Calculated properties

ThGeTe [I4/mmm] by PET-MAD-S 1.6 (machine-learned potential) → formation energy from the elements -1.19 eV atom⁻¹
HfTaSi₄ [P2₁/m] by PET-MAD-S 1.6 (machine-learned potential) → formation energy from the elements -0.44 eV atom⁻¹
ordered Cd₀.₅Hg₀.₅Se₀.₅Te₀.₅ [R3m] by PET-OMat-S (machine-learned potential) → formation energy from the elements -0.33 eV atom⁻¹
Li2PdPt2SN8 [C2/m] by PET-MAD-S 1.6 (machine-learned potential) → formation energy from the elements 0.71 eV atom⁻¹
SnCdTe₂ [R-3m] by PBE → formation energy from the elements -0.28 eV atom⁻¹
ordered Ga₀.₈Al₀.₂P₀.₄As₀.₆ [R3m] by LDA → formation energy from the elements -0.39 eV atom⁻¹
LaSn₂Pb [P4/mmm] by PBE → formation energy from the elements -0.53 eV atom⁻¹
Sn₃HgSeTe₃ [Amm2] by SevenNet-0 (machine-learned potential) → formation energy from the elements -0.29 eV atom⁻¹
GaAlSbBi [R3m] by PBE → formation energy from the elements -0.05 eV atom⁻¹
ordered YSc₂Al₀.₅In₀.₅N₄ [P-1] by LDA (remark: doubtful: it includes the strain energy of another functional's geometry) → formation energy from the elements -1.75 eV atom⁻¹
β-brass (CuZn) by r2SCAN (remark: doubtful: it includes the strain energy of another functional's geometry) → formation energy from the elements -0.09 eV atom⁻¹; vs lab value: formation enthalpy = -23 kJ/mol
ordered In₀.₅Al₀.₅Sb [P3m1] by PBEsol → formation energy from the elements -0.07 eV atom⁻¹